Computed values

Task: estimate the PBE0-D3(BJ)//ωB97X-D3(BJ) result for the gas-phase dissociative ionization e⁻ + C2F5COF → CF3CF2CO⁺ + F + 2 e⁻ (parent molecule: pentafluoropropionyl fluoride).
Answer: thermodynamic threshold energy at 0 K 13.65 eV

Task: estimate the B2GP-PLYP-D3(BJ)//ωB97X-D3(BJ) result for the gas-phase electron–TaH2F3 collision process yielding the TaH2F2⁺ fragment ion, a neutral F atom and 2 free electrons (remark: not checked against measurements).
Answer: thermodynamic threshold energy at 0 K 13.82 eV

Q: What does ωB97M-V//ωB97X-D3(BJ) give for the WF2Cl3 + F⁺ + 2e⁻ channel in the electron ionization of gas-phase WF3Cl3 (remark: not checked against measurements)?
A: The thermodynamic threshold energy at 0 K is 21.36 eV.

Task: estimate the ωB97M-V//ωB97X-D3(BJ) result for the gas-phase dissociative ionization e⁻ + RuCpH(CO)2 → RuH(CO)2 + Cp⁺ + 2 e⁻ (remark: not checked against measurements).
Answer: thermodynamic threshold energy at 0 K 12.84 eV

Task: estimate the B2GP-PLYP-D3(BJ)//ωB97X-D3(BJ) result for the gas-phase dissociative electron attachment e⁻ + MoCl2(PMe3)2 → MoCl2(PMe3)⁻ + PMe3 (remark: not checked against measurements; a ground state's spin is unsure).
Answer: thermodynamic threshold energy at 0 K 0.82 eV

Q: What does r2SCAN-D4//ωB97X-D3(BJ) give for the gas-phase dissociative ionization e⁻ + AsH2(vinyl) → AsH2 + C2H3⁺ + 2 e⁻ (remark: not checked against measurements)?
A: The thermodynamic threshold energy at 0 K is 11.57 eV.

Q: What does B2GP-PLYP-D3(BJ)//ωB97X-D3(BJ) give for SiH3⁻ formation via the gas-phase ion-pair process Sn(SiH3) + e → SiH3⁻ + Sn⁺ + e (remark: not checked against measurements)?
A: The thermodynamic threshold energy at 0 K is 7.99 eV.

Q: What does ωB97M-V//ωB97X-D3(BJ) give for the gas-phase DEA channel RuO(OH) + e⁻ → RuO⁻ + OH (remark: not checked against measurements; a ground state's spin is unsure)?
A: The thermodynamic threshold energy at 0 K is 2.55 eV.

Q: What does PBE0-D3(BJ)//ωB97X-D3(BJ) give for the SiH(NH2) + H⁺ + 2e⁻ channel in the electron ionization of gas-phase SiH2(NH2) (remark: not checked against measurements)?
A: The thermodynamic threshold energy at 0 K is 15.89 eV.

Task: estimate the PBE0-D3(BJ)//ωB97X-D3(BJ) result for the gas-phase dissociative ionization e⁻ + SnH2(CF3) → SnH2 + CF3⁺ + 2 e⁻ (remark: not checked against measurements).
Answer: thermodynamic threshold energy at 0 K 10.70 eV

Task: estimate the r2SCAN-D4//ωB97X-D3(BJ) result for the gas-phase ion-pair formation e⁻ + YMe3 → YMe2⁺ + CH3⁻ + e⁻ (remark: not checked against measurements).
Answer: thermodynamic threshold energy at 0 K 8.41 eV

Task: estimate the ωB97M-V//ωB97X-D3(BJ) result for the gas-phase DEA channel Mn(CO)5 + e⁻ → Mn(CO)4⁻ + CO (remark: not checked against measurements).
Answer: thermodynamic threshold energy at 0 K -0.24 eV

Task: estimate the ωB97M-V//ωB97X-D3(BJ) result for the gas-phase DEA channel AgCl(PH3) + e⁻ → AgCl⁻ + PH3 (remark: not checked against measurements).
Answer: thermodynamic threshold energy at 0 K -0.19 eV

Q: What does B2GP-PLYP-D3(BJ)//ωB97X-D3(BJ) give for gas-phase V(OH)⁺ production via e⁻ + V(OH)2 → V(OH)⁺ + OH + 2e⁻ (remark: not checked against measurements)?
A: The thermodynamic threshold energy at 0 K is 11.99 eV.

Task: estimate the r2SCAN-D4//ωB97X-D3(BJ) result for the electron-induced dipolar dissociation of gaseous BClBr into Cl⁻ and BBr⁺ (remark: not checked against measurements).
Answer: thermodynamic threshold energy at 0 K 9.71 eV

Q: What does ωB97M-V//ωB97X-D3(BJ) give for the gas-phase ion-pair formation e⁻ + CuCl(NH2) → CuCl⁺ + NH2⁻ + e⁻ (remark: not checked against measurements; the double hybrid and the other functionals disagree)?
A: The thermodynamic threshold energy at 0 K is 11.65 eV.

Task: estimate the r2SCAN-D4//ωB97X-D3(BJ) result for the TeO(OH)2 + O⁺ + 2e⁻ channel in the electron ionization of gas-phase TeO2(OH)2 (remark: not checked against measurements).
Answer: thermodynamic threshold energy at 0 K 15.93 eV

Task: estimate the B2GP-PLYP-D3(BJ)//ωB97X-D3(BJ) result for the gas-phase dissociative ionization e⁻ + SiCpF3 → SiCpF2 + F⁺ + 2 e⁻ (remark: not checked against measurements).
Answer: thermodynamic threshold energy at 0 K 24.27 eV

Task: estimate the CCSD(T)//ωB97X-D3(BJ) result for the gas-phase ion-pair formation e⁻ + MeOCH2CH2OMe → CH3OCHCH2OCH3⁺ + H⁻ + e⁻ (parent molecule: 1,2-dimethoxyethane) (remark: not checked against measurements).
Answer: thermodynamic threshold energy at 0 K 9.67 eV

Task: estimate the r2SCAN-D4//ωB97X-D3(BJ) result for gas-phase Co(NO)(PF3)⁺ production via e⁻ + Co(CO)(NO)(PF3) → Co(NO)(PF3)⁺ + CO + 2e⁻ (remark: not checked against measurements).
Answer: thermodynamic threshold energy at 0 K 9.59 eV

Task: estimate the CCSD(T)//ωB97X-D3(BJ) result for the gas-phase DEA reaction AlF2Cl + e⁻ → AlF2⁻ + Cl (remark: not checked against measurements).
Answer: thermodynamic threshold energy at 0 K 3.00 eV

Q: What does ωB97M-V//ωB97X-D3(BJ) give for the gas-phase reaction e + Ni(CO) → CO⁺ + Ni + 2e (remark: not checked against measurements; unsure, as CCSD(T) disagrees; the double hybrid and the other functionals disagree)?
A: The thermodynamic threshold energy at 0 K is 15.50 eV.

Q: What does r2SCAN-D4//ωB97X-D3(BJ) give for the gas-phase dissociative ionization e⁻ + Hf(SH)2 → Hf(SH)⁺ + SH + 2 e⁻ (remark: not checked against measurements)?
A: The thermodynamic threshold energy at 0 K is 10.71 eV.

Q: What does B2GP-PLYP-D3(BJ)//ωB97X-D3(BJ) give for the gas-phase dissociative electron attachment e⁻ + TiCl3(NHtBu) → TiCl2(NHtBu) + Cl⁻ (remark: not checked against measurements)?
A: The thermodynamic threshold energy at 0 K is 0.78 eV.